First-principles data

crystal, space group, case, functional, remark, result, measured
V9Ir, C2/m, "(100) surface, 18.0 Å film", vdW-DF2, -, work function 3.52 eV, -
BaPd5, P6/mmm, "cadmium replacing palladium (Cd_Pd) (6-fold site), 1 of 30 replaced", r²SCAN, -, density of states within about 0.4 eV of the Fermi level 0.791 states/eV per atom, -
D019 Fe3Ge, P63/mmc, "lithium replacing germanium (Li_Ge), 1 of 6 replaced", MACE-MPA-0 (machine-learned potential), -, substitution energy 0.99 eV, -
Hf2Zr2VSe10, C2/m, "isolated sheet, 1-layer-thick film", r²SCAN, -, work function 5.89 eV, -
ScPd7Ga2, I4/mmm, "(100)-oriented surface, d_slab = 6.0 Å", r²SCAN, -, surface energy 1.62 J/m², -
KCoCl3, -, "(10-10) slab, approximately 12 Å thick, indexed in the ordered unit cell, with Rb on the outermost K sites", PBEsol+DMFT, -, computed band gap 4.03 eV, -
HfFe4Ge6, I-42m, "(100)-oriented surface, d_slab = 9.1 Å", r2SCAN+rVV10, doubtful: it includes the strain energy of another functional's geometry, surface energy 1.83 J/m², -
BaTaSe3, P63/mmc, "strontium replacing barium (Sr_Ba), 1 of 6 replaced", r²SCAN, -, density of states within about 0.4 eV of the Fermi level 0.356 states/eV per atom, -
TaAgS2, P63/mmc, "neutral silver monovacancy (V_Ag), pure-element reservoirs, 32-atom supercell", PBEsol, -, formation energy 0.04 eV, -
Ag6AsPSe8, Pm, -, PBEsol, -, shear modulus (Hill average) 10.67 GPa; Young's modulus (Hill average) 29.66 GPa; highest zone-centre vibration of the computed cell 388.4 cm⁻¹; energy of mixing from Ag3PSe4 and Ag3AsSe4 in the Pmn21 structure 1.152 meV/atom; Poisson's ratio (Hill average) 0.390; longitudinal speed of sound in a polycrystal 3.124 km/s, -
SrAg2GaSn, I4mm, "indium replacing silver (In_Ag), 1 of 10 replaced", SevenNet-0 (machine-learned potential), -, substitution energy 0.01 eV, -
VPdS2, P-6m2, "(11-20) surface, 9.2 Å film", HSE06, -, work function 4.73 eV, -
Rh5Ge3, -, "(100) film, about 14 Å thick", PBEsol, -, density of states within about 0.2 eV of the Fermi level 0.668 states/eV per atom, -
MgSc2Hf, P4/mmm, "neutral magnesium-on-scandium antisite (Mg_Sc), pure-element reservoirs, 48-atom supercell", AM05, doubtful: it includes the strain energy of another functional's geometry, formation energy 0.10 eV, -
antifluorite magnesium germanide, -, -, BLYP, -, computed widest gap near the Fermi level 0.589 eV; computed gap between filled and empty levels 0.589 eV, "band gap 0.57 eV (CaF2 type, indirect, optical)"
ordered Ge0.6Si0.4, C2/c, -, PBEsol, -, computed widest gap near the Fermi level 0.350 eV; computed gap between filled and empty levels 0.350 eV, "Ge0.6Si0.4 (alloy, amorphous): optical gap 1.41 eV (film, hydrogenated alloy)"
Li2PbGeSe4, I-42m, "(100)-oriented surface, d_slab = 10.3 Å", HSE06, -, computed band gap 2.29 eV, -
Zr4ZnInC2, P-6m2, "gallium replacing zinc (Ga_Zn), 1 of 4 replaced", HISS, -, density of states within about 0.4 eV of the Fermi level 0.362 states/eV per atom, -
Y2CoMnO6, P21/c, "(010)-oriented surface, d_slab = 8.3 Å", HSE06, -, computed band gap 0.00 eV, -
Pb6SSe2Te3, P3m1, "neutral Se-on-Te antisite (site 1 of 3), 36-atom cell, from the pure elements", optB86b-vdW, doubtful: it includes the strain energy of another functional's geometry, formation energy -0.27 eV, -
ordered Hf0.5Zr0.5GeAs, P4mm, "phosphorus replacing arsenic (P_As) (5-fold site), 1 of 8 replaced", r2SCAN+rVV10+SOC, -, density of states within about 0.4 eV of the Fermi level 0.303 states/eV per atom, -
Sr2GdRuO6, P21/c, "neutral Sr-on-Gd antisite, 40-atom cell", r²SCAN, not the ground state, net spin moment of the cell 32 μB; largest spin moment on one atom 6.903 μB, -
WSnS3Se, Imm2, "(110)-oriented surface, d_slab = 15.3 Å", PBEsol, -, work function 5.43 eV, -
YMn4Al8, I4/mmm, "neutral manganese monovacancy (V_Mn), pure-element reservoirs, 26-atom supercell", r2SCAN+rVV10, -, formation energy 1.72 eV, -